AlGaAuNb (Pmmm, No. 47) was studied in r2SCAN meta-GGA, where its color coordinate L* equals 74, its CIELAB a* (+ red, − green) equals -1, its color parameter b* equals 2 and its C* equals 2.
Within r2SCAN meta-GGA, AgTiHf₂ (P4/mmm, No. 123) is found to have a color coordinate L* of 84, a CIELAB a* (+ red, − green) of 1, a color parameter b* of 7 and a C* of 7.
Within r2SCAN+rVV10, ordered LaSb₀.₅P₀.₅ (P4/mmm, No. 123) is found to have a color coordinate L* of 64, a CIELAB a* (+ red, − green) of 2, a color parameter b* of -3 and a C* of 3.
Rh₄Zr₃Ca (R3̄m, No. 166) was studied in r2SCAN meta-GGA, where its color coordinate L* equals 72, its CIELAB a* (+ red, − green) equals 3, its color parameter b* equals 6 and its C* equals 6.
GaMgRb₂Sb₂ (Ibam, No. 72) was studied in r2SCAN+rVV10, where its color coordinate L* equals 68, its CIELAB a* (+ red, − green) equals 4, its color parameter b* equals 9 and its C* equals 9.
RuIrCuSi (F-43m) was studied in r2SCAN meta-GGA, where its color coordinate L* equals 73, its CIELAB a* (+ red, − green) equals 3, its color parameter b* equals -5 and its C* equals 5.
Ir₃La₈ (R3̄, No. 148) was studied in r2SCAN meta-GGA, where its color coordinate L* equals 75, its CIELAB a* (+ red, − green) equals 5, its color parameter b* equals 8 and its C* equals 10.
In₈Sr₃Ge₃ (Immm, No. 71) was studied in r2SCAN meta-GGA, where its color coordinate L* equals 85, its CIELAB a* (+ red, − green) equals 0.00, its color parameter b* equals -1 and its C* equals 1.
Mg2RhAg (Fm-3m) was studied in r2SCAN meta-GGA, where its color coordinate L* equals 81, its CIELAB a* (+ red, − green) equals 4, its color parameter b* equals 13 and its C* equals 14.
Within r2SCAN meta-GGA, SnTiHfC (P6₃mc, No. 186) is found to have a color coordinate L* of 74, a CIELAB a* (+ red, − green) of 1, a color parameter b* of -1 and a C* of 2.
GaY₄GeN (Cmcm, No. 63) was studied in r2SCAN meta-GGA, where its color coordinate L* equals 71, its CIELAB a* (+ red, − green) equals 5, its color parameter b* equals 5 and its C* equals 7.
Al₂CuZr₂ (C2/m, No. 12) was studied in r2SCAN meta-GGA, where its color coordinate L* equals 74, its CIELAB a* (+ red, − green) equals 2, its color parameter b* equals 4 and its C* equals 4.
Within r2SCAN meta-GGA, Y3Zn4Sn2 (C2/m) is found to have a color coordinate L* of 75, a CIELAB a* (+ red, − green) of 2, a color parameter b* of 3 and a C* of 4.
LaFeBN (P4/nmm) was studied in r2SCAN meta-GGA, where its color coordinate L* equals 73, its CIELAB a* (+ red, − green) equals -4, its color parameter b* equals 5 and its C* equals 7.
KAu3In4 (P4/mmm) was studied in r2SCAN meta-GGA, where its color coordinate L* equals 90, its CIELAB a* (+ red, − green) equals -1, its color parameter b* equals 7 and its C* equals 7.
Al₉Au₂Ba₃ (Immm, No. 71) was studied in r2SCAN meta-GGA, where its color coordinate L* equals 81, its CIELAB a* (+ red, − green) equals -2, its color parameter b* equals -2 and its C* equals 3.